Within DFT-r2SCAN, Sr2PtAg (R3m) (remark: doubtful) is found to have a mean Fermi velocity of 4.761 10⁵ m/s.